First-principles data

HISS gives tetragonal zircon bismuth vanadate (biaxially strained by +1.6% in the (001) plane) a calculated band gap of 4.41 eV.

SevenNet-l3i5 (machine-learned potential) gives Sc4InSiC2 (P-6m2) a shear modulus (Hill average) of 54.86 GPa, a Young's modulus (Hill average) of 138.4 GPa, an elastic constant C11 of 173.5 GPa, an elastic constant C12 of 64.22 GPa, an elastic constant C13 of 60.88 GPa and an elastic constant C33 of 152.2 GPa.

DD-r2SCANH gives Cs2F6GaLi (Fm-3m, No. 225) a calculated smallest direct gap of 11.64 eV.

DFT-LDA gives CdMoN2 (P6_3mc, No. 186) (at the lattice parameters of ZnMoN2) a density of states within about 0.2 eV of the Fermi level of 0.060 states/eV per atom.

PET-OMat-S (machine-learned potential) predicts that AuCu2In (P4/mmm, No. 123) has a shear modulus (Hill average) of 29.47 GPa, a Young's modulus (Hill average) of 81.06 GPa, an elastic constant C11 of 148.1 GPa, an elastic constant C12 of 86.80 GPa, an elastic constant C13 of 99.31 GPa and an elastic constant C33 of 115.2 GPa.

MACE-MPA-0 (machine-learned potential) gives Fe4HfPd (F-43m, No. 216) a longitudinal speed of sound in a polycrystal of 5.497 km/s, a transverse speed of sound in a polycrystal of 2.940 km/s and an elastic Debye temperature of 408.4 K.

DFT-LDA gives PPtRu (F-43m, No. 216) a volume of 14.1 Å³/atom.

PET-OMAD-S+D3(BJ) (machine-learned potential) predicts that Ca2GeN4Si (I-4, No. 82) has a bulk modulus of 134 GPa.